SrMgHg2In2 (P-3m1), on the lattice of SrMgAg2In2 by MS1 => mean density of states in a window of roughly ±0.2 eV centred on EF 0.333 states/eV per atom
AlSb (R-3m) by r2SCAN => mean density of states in a window of roughly ±0.2 eV centred on EF 0.501 states/eV per atom, mean magnitude of the group velocity on the Fermi surface 14.04 10⁵ m/s
Sc2MnNi3 (Cmmm), +0.8% uniaxial strain along [001] by r2SCAN => mean density of states in a window of roughly ±0.2 eV centred on EF 0.684 states/eV per atom, spin polarization around the Fermi energy -25.66 %, largest atomic spin magnetic moment 3.766 μ_B
As1 Ca1 H1 Mn1 (P4/nmm), at 5 GPa by HSE06 => mean density of states in a window of roughly ±0.2 eV centred on EF 0.199 states/eV per atom, spin polarization around the Fermi energy -26.45 %, largest atomic spin magnetic moment 2.742 μ_B